Formula; Symmetry; System; Method; Remark; Result; observed
CuAu-type NbIr; -; molybdenum dopant on an iridium site (MoIr), 1/16 substitution; DFT-HSE06; -; density of states within about 0.4 eV of the Fermi energy 0.609 states/eV per atom; -
Al3 Mo1 Sc2; R3̄m; -; TPSS; -; density of states within about 0.4 eV of the Fermi energy 0.732 states/eV per atom; -
Al2 Au2 Sr1; P4/nmm; -; OFR2; -; density of states within about 0.4 eV of the Fermi energy 0.470 states/eV per atom; -
Cr3Si-type Ti₃Pt; -; -; DFT-r2SCAN; -; bulk elastic modulus 169 GPa; -
SC16 GaAs; -; vanadium dopant on a gallium site, 1/16 substitution; N12; doubtful: it includes the strain energy of another functional's geometry; ΔE_sub 1.23 eV; -
Au1 Ba1 Ni1 P1 (100) surface; P4/nmm; 7.7 Å thick film; optB86b-vdW; -; work function φ 3.58 eV; -
ordered Cd₀.₅Zn₀.₅SiAs₂; I4̄; -; DFT-PBEsol; -; E_form -0.12 eV atom⁻¹; -
CsCrTe2; R-3m; -; r2SCAN+rVV10; -; "harmonic mean of the directional hole effective masses 0.419 m_0; largest local magnetic moment (spin contribution) 3.416 μB"; -
AlSbSe4; C2/m; neutral Se vacancy (next to 2 Al and 1 Sb), 36-atom cell; DFT (LDA); -; density of states within about 0.4 eV of the Fermi energy 0.430 states/eV per atom; -
Au1 Mg4 Zn3; R3̄m; silver dopant on a gold site (AgAu), 1/4 substitution; DFT-PBEsol; -; density of states within about 0.4 eV of the Fermi energy 0.302 states/eV per atom; -
SrScP; P4/nmm; S substituting for P, 1 in 8; DFT-r2SCAN; -; density of states within about 0.4 eV of the Fermi energy 0.759 states/eV per atom; -
Ag1 Cs1 K1 Sb1; P2₁/m; -; DFT-HSE06; -; "cell parameter a 6.592 angstrom; unit-cell parameter b 6.495 angstrom; cell parameter along the c axis 7.542 angstrom"; -
ordered Mg₀.₄Cd₀.₆S₀.₆Se₀.₄; Cm; phosphorus dopant on a sulfur site (PS) (next to 1 Cd and 3 Mg), 1/9 substitution; r2SCAN+D4; -; "total magnetization of the cell 1 μB; largest local magnetic moment (spin contribution) 0.450 μB"; -
Zn2TiO4; Fd-3m; Cd substituting for Zn, 1 in 8; DFT-r2SCAN; -; "calculated max. energy gap near E_F 3.783 eV; calculated electronic gap between occupied and empty levels 3.783 eV"; undoped Zn2TiO4 (cubic inverse spinel, Fd-3m): optical gap 3.44 eV (direct Tauc plot, phase assigned within multiphase powder, diffuse reflectance Tauc plot)
Ag1 Cu1 O4 Sr2; P4/mmm; -; DFT-r2SCAN; -; "shear modulus (VRH average) 60.40 GPa; modulus of elasticity (Hill average) 153.6 GPa; elastic tensor component C11 277.4 GPa; elastic tensor component C12 101.1 GPa; elastic tensor component C13 38.58 GPa; elastic tensor component C33 157.4 GPa"; -
S1 Sb2 Sc3 (112̄0) surface; P3̄m1; 3.9 Å thick film; DFT (LDA); -; density of states within about 0.2 eV of the Fermi energy 0.525 states/eV per atom; -